First-principles data

- Si(111), with one H on each top Si atom, then modified (added HCl: 0.9 per nm²), recoil ejection of H from the surface, kick along the outward normal to the H atom, which has 1 H-Si bond to the surface and is outermost, 1.15 nm² cell at 0 K, one trajectory after a recoil of 3.593 eV: r2SCAN molecular dynamics displacement of H along the outward surface normal after 2.18 fs 0.53 Å, displacement of H along the outward surface normal after 5.1 fs 1.05 Å, displacement of H along the outward surface normal after 9.62 fs 1.57 Å, displacement of H along the outward surface normal after 15.06 fs 2.01 Å